r2SCAN gives the oxygen-vacancy–sulfur complex near the interface of o-Hf₀.₅Zr₀.₅O₂(100) grown on a-SiO₂ (0.7 Å from interface 1, on the orthorhombic Hf₀.₅Zr₀.₅O₂ side) (remark: one site in one model; shallow levels aren't counted; the defect moves or rebonds away from this site; includes a wider rearrangement of the stack; a more oxidized form may be more stable) a preferred charge state with E_F at the top of the valence band of orthorhombic Hf₀.₅Zr₀.₅O₂ of 6 e and a stable charge q for E_F at the CBM of orthorhombic Hf₀.₅Zr₀.₅O₂ of 0.00 e.